SiZrBaON glass (33 at.% Si, 5.8 at.% Zr, 2.9 at.% Ba, 13.4 at.% O and 44.8 at.% N)
functional: r²SCAN
remark: a learned potential made the glass
static relative permittivity: 11.3

amorphous 66.7SiO$_2$·19B$_2$O$_3$·14.3TiO$_2$
functional: r²SCAN
remark: a learned potential made the glass
static relative permittivity: 4.16

amorphous 47.6Al$_2$O$_3$·38.7SiO$_2$·13.7Li$_2$O
functional: r²SCAN
remark: a learned potential made the glass
static relative permittivity: 7.49

a-Hf$_{0.82}$Zr$_{0.1}$La$_{0.08}$O$_{0.94}$N$_{0.68}$
functional: r²SCAN
remark: a learned potential made the glass
static relative permittivity: 24.0

amorphous Si34Se37Te29
functional: r²SCAN
remark: a learned potential made the glass
static relative permittivity: 7.82

amorphous 57SnO$_2$·25SiO$_2$·18WO$_3$
functional: r²SCAN
remark: a learned potential made the glass
static relative permittivity: 10.6

amorphous 58SiO$_2$·42CaO
functional: r²SCAN
remark: a learned potential made the glass
static relative permittivity: 7.75

amorphous Hf88Nb12 oxide
functional: r²SCAN
remark: a learned potential made the glass
static relative permittivity: 21.7

amorphous Ge18S82
functional: r²SCAN
remark: a learned potential made the glass
static relative permittivity: 5.46

amorphous Lu48Zr45Ta7 oxide
functional: r²SCAN
remark: a learned potential made the glass
static relative permittivity: 18.0

amorphous 47.1La$_2$O$_3$·35.3TiO$_2$·8.8HfO$_2$·8.8ZrO$_2$
functional: r²SCAN
remark: a learned potential made the glass
static relative permittivity: 25.5

amorphous Ta75Ti15Ba10 oxide
functional: r²SCAN
remark: a learned potential made the glass
static relative permittivity: 20.3

amorphous Hf91Zr9 oxynitride with 7% N
functional: r²SCAN
remark: a learned potential made the glass
static relative permittivity: 20.6

amorphous 34.4Al$_2$O$_3$·18.3Y$_2$O$_3$·29SiO$_2$·18.3HfO$_2$
functional: r²SCAN
remark: a learned potential made the glass
static relative permittivity: 10.7

amorphous 55SiO$_2$·40GeO$_2$·5TiO$_2$
functional: r²SCAN
remark: a learned potential made the glass
static relative permittivity: 4.96

amorphous 90.1HfO$_2$·9.9La$_2$O$_3$
functional: r²SCAN
remark: a learned potential made the glass
static relative permittivity: 21.5

amorphous 59.9SiO$_2$·19.8Al$_2$O$_3$·20.4SrO
functional: r²SCAN
remark: a learned potential made the glass
static relative permittivity: 6.97

amorphous Zn52Ga22Si20In6 oxide
functional: r²SCAN
remark: a learned potential made the glass
static relative permittivity: 9.87

amorphous Si60B23Y17 oxide
functional: r²SCAN
remark: a learned potential made the glass
static relative permittivity: 5.60

amorphous Zr88La12 oxide
functional: r²SCAN
remark: a learned potential made the glass
static relative permittivity: 23.5

amorphous As22Ge15Te63
functional: r²SCAN
remark: a learned potential made the glass
static relative permittivity: 21.9

amorphous In40Ga33Zn27 oxide
functional: r²SCAN
remark: a learned potential made the glass
static relative permittivity: 12.3

a-Ge$_{29}$Si$_{13}$Te$_{42}$Se$_{16}$
functional: r²SCAN
remark: a learned potential made the glass
static relative permittivity: 18.2

amorphous 77.3SiO$_2$·22.7B$_2$O$_3$
functional: r²SCAN
remark: a learned potential made the glass
static relative permittivity: 3.61

a-Si$_{0.77}$Y$_{0.23}$O$_{0.466}$N$_{0.946}$
functional: r²SCAN
remark: a learned potential made the glass
static relative permittivity: 10.5

a-Si$_{0.93}$Zr$_{0.07}$O$_{0.428}$N$_{1.048}$
functional: r²SCAN
remark: a learned potential made the glass
static relative permittivity: 8.96

amorphous 97.4HfO$_2$·2.6Nb$_2$O$_5$
functional: r²SCAN
remark: a learned potential made the glass
static relative permittivity: 19.1

amorphous 78SiO$_2$·22MgO
functional: r²SCAN
remark: a learned potential made the glass
static relative permittivity: 4.68

amorphous In46Ge22Sn19Zn13 oxide
functional: r²SCAN
remark: a learned potential made the glass
static relative permittivity: 14.7

amorphous Sn66Al25In9 oxide
functional: r²SCAN
remark: a learned potential made the glass
static relative permittivity: 12.9

a-Hf$_{0.57}$Si$_{0.43}$O$_{1.66}$N$_{0.226}$
functional: r²SCAN
remark: a learned potential made the glass
static relative permittivity: 12.6

amorphous 43.7Ta$_2$O$_5$·24.4Al$_2$O$_3$·31.9PbO
functional: r²SCAN
remark: a learned potential made the glass
static relative permittivity: 15.1